DFT results

Tin on the silicon site (SnSi) (6-fold site) in HfGe₂Si₃N₈ (C2/m) (substituted fraction x = 1/6) was studied in AM05 (remark: doubtful: it includes the strain energy of another functional's geometry), where its energy of substitution equals 3.02 eV. Within DFT-r2SCAN, indium on the mercury site (InHg) (site 3 of 4) in Zn₃Hg₄Se₂Te₅ (Cm) (substituted fraction x = 1/12) is found to have an energy of substitution of -0.23 eV. Chlorine on the sulfur site (ClS) (site 1 of 3) in MoTaS₃Se (Cm) (substituted fraction x = 1/18) was studied in r2SCAN+D3(BJ), where its energy of substitution equals -0.47 eV. Br substituting for S (next to 3 Cd and 3 Pb) in Pb2CdS3 (P-3m1) (1 in 27) was studied in DFT-r2SCAN, where its energy of substitution equals 0.37 eV. Within DFT-r2SCAN, lithium on the magnesium site (LiMg) (next to 2 Ir, 5 La, 4 Mg and 1 Rh) in RhIrLa₂Mg₄ (Amm2) (substituted fraction x = 1/12) is found to have an energy of substitution of 0.45 eV. Molybdenum on the niobium site (MoNb) (site 1 of 2) in Nb₃Ti₅N₈ (P1̄) (substituted fraction x = 1/6) was studied in DFT-PBEsol, where its energy of substitution equals 1.71 eV. Chlorine on the fluorine site (ClF) (site 2 of 3) in Pd₂F₅ (P1̄) (substituted fraction x = 1/20) was studied in DFT-PBEsol, where its energy of substitution equals 1.08 eV. Carbon on the nitrogen site (CN) in La₄MgN (P1̄) (substituted fraction x = 1/6) was studied in DFT-HSE06 (remark: doubtful: it includes the strain energy of another functional's geometry), where its energy of substitution equals 2.33 eV.